Formula; Space group; System; Theory; Remark; Result
Mg2Sc; P63/mmc; Li substituting for Mg, 1 in 16; DFT-r2SCAN; -; density of states within about 0.4 eV of the Fermi level 0.980 states/eV per atom
Ga5P4As; I-4; substitutional germanium on the arsenic site (GeAs), 1 in 4; DFT-PBE; -; substitution energy 1.43 eV
Li2BiAsO6; R3; substitutional silicon on the arsenic site (SiAs), 1 in 4; DFT-PBEsol; -; "calculated widest gap near the Fermi level 1.504 eV; calculated gap between filled and empty levels 0.000 eV"
AlB2-type YB2; P6/mmm; (11-20) surface, 9.8 Å film; DFT-PBEsol; -; surface energy 2.31 J/m²
Te3Se; Im-3m; -; DFT-PBEsol; -; formation energy 0.05 eV per atom
YTi2Ga4; I4/mmm; (101) surface, 12.5 Å film; DFT-r2SCAN; doubtful: it includes the strain energy of another functional's geometry; surface energy 1.45 J/m²
BaSrHf2O6; Fm-3m; -; MACE-MPA-0 (machine-learned potential); -; formation energy -3.52 eV per atom
GeBiSbSe4; -; freestanding sheet; DFT-PBEsol; -; "lattice constant a 3.989 Å; height between the outermost atoms 10.34 Å"
Bi4Se5Te; C2/m; freestanding sheet, 1 layer; HSE06@PBE; -; electron affinity 4.75 eV
WC-type NbN(11-20) surface; P-6m2; 4.4 Å film; PW91; -; density of states within about 0.2 eV of the Fermi level 0.906 states/eV per atom
In2AlGaAsSb3; Amm2; -; LAK; -; volume 32.2 Å³ per atom
BaNa2S2; P-3m1; substitutional arsenic on the sulfur site (AsS), 1 in 12; DFT-r2SCAN; -; "lattice constant a 4.581 Å; lattice constant c 7.534 Å; mean distance from the doped site to its 7 nearest neighbours 3.100 Å; change in volume per atom 1.583 %"
alumotantite (AlTaO4); -; neutral tantalum vacancy defect (VTa), 48-atom cell; SCAN; -; "calculated widest gap near the Fermi level 1.940 eV; calculated gap between filled and empty levels 0.911 eV"
TiSiO4(100) surface; Cmmm; 12.6 Å film; DFT-r2SCAN; doubtful: it includes the strain energy of another functional's geometry; surface energy 0.87 J/m²
BiSbI6; -; freestanding sheet; WC; doubtful: it includes the strain energy of another functional's geometry; energy of mixing from BiI3 and SbI3 as such sheets 0.389 meV/atom
MnCo2Ge; Fm-3m; -; PET-OMat-S (machine-learned potential); -; volume 11.8 Å³ per atom